DFT results

compound	symmetry	case	method	remark	result
InPSeS3	P1	-	r2SCAN+rVV10 and r2SCAN	signs depend on the cell's orientation	piezoelectric coefficient e21 0.05 C m⁻²; piezoelectric coefficient e22 0.04 C m⁻²; piezoelectric coefficient e23 0.04 C m⁻²; piezoelectric coefficient e24 0.08 C m⁻²; piezoelectric coefficient e25 -0.02 C m⁻²; piezoelectric coefficient e26 0.02 C m⁻²
rhombohedral scandium oxide	R-3c	-	r2SCAN	-	strongest IR peak position 314 1/cm; absolute infrared intensity of the most intense band 2430 km/mol; infrared intensity sum 5867 km/mol; highest polar LO phonon frequency 729 1/cm
BaCaMgAsP	Cmc21	electrons	HSE06 + spin-orbit coupling	-	S (300 K, doping 1e+18 cm⁻³) -393 μV/K; S (300 K, doping 1e+19 cm⁻³) -203 μV/K; S (300 K, doping 1e+20 cm⁻³) -65 μV/K; S (300 K, doping 1e+21 cm⁻³) -29 μV/K
orthorhombic MgNiPdO4	Imma	-	r2SCAN+U	-	average on-site force constant of Mg 181 N/m; average on-site force constant of Ni 224 N/m; average on-site force constant of Pd 609 N/m; average on-site force constant of O 225 N/m
orthorhombic Rb2Zn3S4	Ibam	n-type conduction	r2SCAN + spin-orbit coupling	-	S (600 K, doping 1e+18 cm⁻³) -418 μV/K; S (600 K, doping 1e+19 cm⁻³) -226 μV/K; S (600 K, doping 1e+20 cm⁻³) -78 μV/K
MgHgSe2	Pmn21	-	HSE06 + spin-orbit coupling	-	ni at 900 K 8.3e+15 cm^-3
CuPt-ordered InAs0.5P0.5	-	-	r2SCAN	-	conduction band edge slope dE_c/dT at 300 K with fixed lattice parameters -0.09 meV/K; zero-point shift ΔE_CBM excluding lattice expansion -12 meV; CB edge energy shift ΔEc at 300 K excluding lattice expansion -33 meV
monoclinic Ba2Co(OH)6	P21/c	-	r2SCAN+U	-	average frequency weighted by the Ba partial VDOS 98 1/cm; average frequency weighted by the Co partial VDOS 188 1/cm; average frequency weighted by the O partial VDOS 332 1/cm; average frequency weighted by the H partial VDOS 1638 1/cm